DFT results

Q: What does r2SCAN+rVV10 give for Sb on S's site in wurtzite CdS (P63mc)?
A: The distance from the Sb atom to its nearest neighbour, S (charge +3) is 2.51 Å, the displacement of the Sb atom from the lattice site (charge +3) is 1.99 Å, the distance from the Sb atom to its nearest neighbour, Cd (charge 0) is 2.71 Å and the displacement of the Sb atom from the lattice site (charge 0) is 0.03 Å.